| crystal | symmetry | case | method | remark | result |
|---|---|---|---|---|---|
| InP (indium(III) phosphide) | F-43m | (111) biaxial tension, equal in-plane strains, zero out-of-plane normal stress | DFT-r2SCAN | - | stored elastic energy when biaxially strained by 24% 753.6 meV per atom; stored elastic energy when biaxially strained by 26% 839.0 meV per atom |
| GaAs (gallium(III) arsenide) | F-43m | ordered Al-for-Ga substitution (1 per 4 Ga sites), electrically neutral P-43m cell of Ga₃AlAs₄, shear loading along [11-2] on (111), fully relaxed apart from the imposed shear | DFT-r2SCAN | - | elastic strain energy per atom at a shear strain of 42% 288.6 meV per atom; elastic strain energy per atom at a shear strain of 45.5% 320.5 meV per atom; elastic strain energy per atom at a shear strain of 49% 350.6 meV per atom |
| Ge (germanium) | Fd-3m | uniaxial strain εzz, z ⊥ (100), εxx = εyy = εxy = 0 | DFT-r2SCAN | - | energy relative to the unstrained structure at 18% tensile strain 233.2 meV per atom; energy relative to the unstrained structure at 21% tensile strain 302.5 meV per atom; energy relative to the unstrained structure at 24% tensile strain 375.8 meV per atom; energy relative to the unstrained structure at 27% tensile strain 452.6 meV per atom; energy relative to the unstrained structure at 30% tensile strain 531.1 meV per atom; energy relative to the unstrained structure at 33% tensile strain 609.7 meV per atom |
| Al (aluminum) | Fm-3m | fully relaxed (110)[001] shear deformation | DFT-r2SCAN | - | elastic strain energy per atom at a shear strain of 1.4% 0.5 meV per atom; elastic strain energy per atom at a shear strain of 3.5% 2.9 meV per atom; elastic strain energy per atom at a shear strain of 7% 11.5 meV per atom; elastic strain energy per atom at a shear strain of 10.5% 25.7 meV per atom; elastic strain energy per atom at a shear strain of 14% 45.3 meV per atom; elastic strain energy per atom at a shear strain of 17.5% 69.5 meV per atom |
| AlN (aluminum nitride) | P6₃mc | ordered Y-for-Al substitution (1 per 2 Al sites), wurtzite phase, neutral AlYN₂ cell with P3m1 symmetry, Y ordered in complete (0001) layers, under uniaxial tensile stress along [0001] | DFT-r2SCAN | - | energy relative to the unstrained structure at 15% tensile strain 165.2 meV per atom; energy relative to the unstrained structure at 17.5% tensile strain 218.3 meV per atom; energy relative to the unstrained structure at 20% tensile strain 272.2 meV per atom; energy relative to the unstrained structure at 22.5% tensile strain 323.6 meV per atom |
| SiC (silicon carbide) | P6₃mc | 4H, uniaxial tensile stress along [10-10] | DFT-r2SCAN | - | energy relative to the unstrained structure at 1% tensile strain 1.6 meV per atom; energy relative to the unstrained structure at 2.5% tensile strain 9.8 meV per atom; energy relative to the unstrained structure at 5% tensile strain 38.0 meV per atom; energy relative to the unstrained structure at 7.5% tensile strain 82.8 meV per atom; energy relative to the unstrained structure at 10% tensile strain 141.8 meV per atom; energy relative to the unstrained structure at 12.5% tensile strain 212.3 meV per atom |
| Mo (molybdenum) | Im-3m | fully relaxed (112)[-1-11] shear deformation | DFT-r2SCAN | - | elastic strain energy per atom at a shear strain of 19.2% 209.2 meV per atom; elastic strain energy per atom at a shear strain of 21% 237.8 meV per atom |
| GaN (gallium(III) nitride) | P6₃mc | ordered In-for-Ga substitution (1 per 6 Ga sites), wurtzite phase, neutral Ga₅InN₆ cell with P31m symmetry, sheared on the (10-10) plane in the [-12-10] direction, all other stresses relaxed to zero | DFT-r2SCAN | - | elastic strain energy per atom at a shear strain of 21% 148.6 meV per atom; elastic strain energy per atom at a shear strain of 24.5% 193.8 meV per atom; elastic strain energy per atom at a shear strain of 28% 240.8 meV per atom; elastic strain energy per atom at a shear strain of 31.5% 287.3 meV per atom |
| C (carbon) | Fd-3m | [110] tensile deformation with full transverse and shear relaxation | DFT-r2SCAN | - | energy relative to the unstrained structure at 15% tensile strain 334.8 meV per atom; energy relative to the unstrained structure at 17.5% tensile strain 430.0 meV per atom |
| SiO2 | P3121 | α-quartz structure, in tension along [10-10], other stresses relaxed | DFT-r2SCAN | - | energy relative to the unstrained structure at 42.5% tensile strain 872.3 meV per atom; energy relative to the unstrained structure at 43.8% tensile strain 922.7 meV per atom |
| CoSi2 | Fm-3m | fluorite-type structure, in biaxial tension in (111), equal strains in the plane, free along its normal | DFT-r2SCAN | past the first instability in r2SCAN | stored elastic energy when biaxially strained by 6% 95.0 meV per atom; stored elastic energy when biaxially strained by 8% 164.0 meV per atom; stored elastic energy when biaxially strained by 10% 245.6 meV per atom; stored elastic energy when biaxially strained by 12% 338.0 meV per atom; stored elastic energy when biaxially strained by 14% 439.6 meV per atom; stored elastic energy when biaxially strained by 16% 548.0 meV per atom |
| Si | Fd-3m | ordered alloy with C on 1 of 16 Si sites, neutral Si15C cell of symmetry F-43m, in shear on (111) along [11-2], other stresses relaxed | DFT-r2SCAN | - | elastic strain energy per atom at a shear strain of 1.4% 0.7 meV per atom; elastic strain energy per atom at a shear strain of 3.5% 4.5 meV per atom; elastic strain energy per atom at a shear strain of 7% 17.1 meV per atom; elastic strain energy per atom at a shear strain of 10.5% 37.0 meV per atom; elastic strain energy per atom at a shear strain of 14% 62.5 meV per atom; elastic strain energy per atom at a shear strain of 17.5% 92.1 meV per atom |
| NiAl (nickel monoaluminide) | Pm-3m | [111] tensile deformation with full transverse and shear relaxation | DFT-r2SCAN | past the first instability in r2SCAN | energy relative to the unstrained structure at 15% tensile strain 163.7 meV per atom; energy relative to the unstrained structure at 17.5% tensile strain 205.7 meV per atom; energy relative to the unstrained structure at 20% tensile strain 248.4 meV per atom; energy relative to the unstrained structure at 22.5% tensile strain 291.3 meV per atom; energy relative to the unstrained structure at 25% tensile strain 334.2 meV per atom; energy relative to the unstrained structure at 27.5% tensile strain 376.6 meV per atom |
| WSi₂ (tungsten disilicide) | I4/mmm | C11b-type structure, compressive loading in the [001] direction, uniaxial stress state | DFT-r2SCAN | - | deformation energy (12% compressive strain) 478.5 meV per atom; deformation energy (14% compressive strain) 685.1 meV per atom; deformation energy (16% compressive strain) 933.4 meV per atom |
| Al2O3 | R-3c | corundum-type structure, in biaxial tension in (11-20), equal strains in the plane, free along its normal | DFT-r2SCAN | past the first instability in r2SCAN | stored elastic energy when biaxially strained by 10% 218.7 meV per atom; stored elastic energy when biaxially strained by 12% 292.2 meV per atom; stored elastic energy when biaxially strained by 14% 365.9 meV per atom; stored elastic energy when biaxially strained by 16% 436.6 meV per atom |
| Ru (ruthenium metal) | P6₃/mmc | fully relaxed (10-10)[0001] shear deformation | DFT-r2SCAN | - | elastic strain energy per atom at a shear strain of 14.9% 151.8 meV per atom; elastic strain energy per atom at a shear strain of 15.8% 164.2 meV per atom; elastic strain energy per atom at a shear strain of 17.5% 183.5 meV per atom |